First-principles data

Calculations on gaseous IrO2Br (name: bromodioxoiridium) with ωB97M-V//ωB97X-D3(BJ) (remark: not checked against measurements) yield an ionisation energy (vertical) of 10.43 eV, an adiabatic IP of 10.27 eV and an EA_ad of 2.74 eV. With PBE0-D3(BJ)//ωB97X-D3(BJ), we obtain for gaseous As(NH2)3 (name: triaminoarsine) (remark: not checked against measurements) an ionisation energy (vertical) of 8.69 eV and an adiabatic IP of 7.92 eV.